{"compound": "NbMoCr2C2", "space_group": "P4mm", "system": "(110) surface, 4.3 Å film", "method": "TM", "remark": "doubtful: it includes the strain energy of another functional's geometry", "surface energy σ [J m⁻²]": 2.36}